Computed values

- tungsten hemicarbide (W$_2$C) (P$\bar{3}$1m, #162), vacancy-mediated migration of calcium, at a W lattice site with a paired W vacancy, rich limits bounded by the pure elements or by spontaneously forming vacancies, no competing compounds included: optB86b-vdW on r²SCAN geometries (remark: the same calculation in r2SCAN missed its lab check; diffusion in real samples may be far faster) activation energy of diffusion with equilibrium vacancies (W-rich) 4.67 eV, activation energy of diffusion with equilibrium vacancies (C-rich) 4.59 eV
- polar Pca2_1 Hf$_{0.5}$Zr$_{0.5}$O$_2$(001) slab between the (110) faces of two tungsten electrodes shorted together, thickness 8 cation planes, ordered alloy, bcc W electrodes strained onto the film, abrupt single-domain, P with respect to cubic fluorite, top interface with its first electrode layer replaced by Ta, P directed away from the top: RPBE on r²SCAN+rVV10 geometries (remark: not checked against measurements) out-of-plane electric field in the film (negative if it opposes the polarization) 3.5 MV/cm
- a-SiO$_2$ terminated by OSi(CH3)3 (2.1 nm⁻²) and OH (2.1 nm⁻²), O atom (in O3; bonded to 2 O) of reacted O3 (turned into CH3O3 (with CH3 from the slab, on Si)), θ = 0.69 nm⁻²: HSE06 ΔSCF on r²SCAN+rVV10 geometries (remark: not checked against measurements; one small patch, and a learned potential made the glass; the surface is metastable, as it has a lower form; other products may be lower; less sure, as electrons probably drifted into a level that the hole pulls down) core-level O 1s binding-energy shift (relative to O bonded to 2 O in gaseous O3) -7.74 eV
- 3-atom Mn cluster on Si(100)-(2×1):H with one H on each dimer atom, lowest-energy configuration found, surface reaction allowed: DFT (PBEsol) (remark: the same calculation in r2SCAN+rVV10 missed its lab check; it reacts with the surface, and a lower structure may well be missing) binding energy per atom against free atoms (positive if bound) 3.15 eV
- bare TiO$_2$(110) in the rutile structure, ordered monolayer of the sulfonic acid C12H26O3S (R-SO3H → RSO3* + H*, R = dodecyl, H* on a surface anion), 5.23 molecules per square nanometre, with 2 in the computational cell: rev-vdW-DF2 (remark: this kind of calculation missed its lab check; sensitive to the slab's thickness; such changes were mostly too negative; not every molecule is bonded to the surface; protons moved, so the layer isn't quite the equation's product) change in work function on coating (the step in the vacuum level, with no band bending) -1.17 eV
- the aqueous conversion of [MoO3(HPO4)]²⁻ (tetrahedral, singlet, ligand bound by 1 phosphoryl O, protonated at phosphoryl O) to [MoO3(HPO4)(H2O)]²⁻ (octahedral, singlet, ligand bound by 2 phosphoryl O, protonated at phosphoryl O), balanced by liquid water; ligand, in any protonation state: phosphate: r²SCAN-D4/SMD//B3LYP-D4 with no outer waters (remark: not checked against measurements) standard Gibbs energy change at 25 °C 12.6 kJ/mol
- baddeleyite-type hafnium(IV) oxide, pair made of a lutetium substitutional on hafnium and an indium substitutional on hafnium, charge -1, spin 1/2, about C1 symmetry, nucleus: Hf with 7 O at 2.05 to 2.21 Å, 2.1 Å from the atom with the most spin: hybrid DFT (HSE06) (remark: this charge is never the stable one; the isotropic part lacks core polarization) isotropic ¹⁷⁷Hf hyperfine coupling a -21.7 MHz, axial ¹⁷⁷Hf hyperfine coupling b (A∥ = a + 2b) -0.82 MHz
- amorphous Zr2Al2O7, reaction Al-O + H2 → Al-H + H-O of one molecule with one Al-O bond, at one 2.08 Å bond picked as typical, with the attacked Al bonded to 5 O, and the leaving O to 2 Al and 2 Zr at angles of 91°, 94° and 109° to the bond: PBE0-D3(BJ) on r²SCAN+rVV10 geometries (remark: the same calculation in r2SCAN+rVV10 missed its lab check on reaction energies; a learned potential made the glass; other bonds change too; the search is unsure in glasses with a metal) reaction energy (from the free gas and the empty glass, negative if favourable) 1.04 eV